{"formula": "InGaZnO₄ (amorphous)", "case": "Ga atom (bonded to 4 O; 3.58 Å from the defect) at an O vacancy holding one H (charge +1; as H on metal; the missing O was bonded to 1 In, 1 Ga and 2 Zn; nearest metals Zn at 2.1 Å, Ga at 2.1 Å, In at 2.1 Å, Zn at 2.3 Å and Zn at 3.3 Å)", "xc": "HSE06 on r2SCAN geometries", "remark": "such values missed their lab check; a learned potential made the glass", "gallium-71 quadrupolar coupling C_Q [MHz]": 16.9}
{"formula": "Ga₂O₃ (amorphous)", "case": "Ga atom (with a share of the trapped electrons; neighbours O at 1.90, 1.91 and 1.96 Å; nearest metal Ga at 2.49 Å; 1.59 Å from the defect) at an O vacancy holding one H (charge -1; as H on metal; the missing O was bonded to 3 Ga; nearest metals Ga at 1.6 Å, Ga at 1.6 Å, Ga at 2.1 Å, Ga at 3.3 Å and Ga at 3.4 Å)", "xc": "r2SCAN", "remark": "such values missed their lab check; a learned potential made the glass; metals trap two of the electrons, and in HSE06 such forms are almost never as stable as charge +1", "gallium-71 quadrupolar coupling C_Q [MHz]": -28.6, "η_Q": 0.21}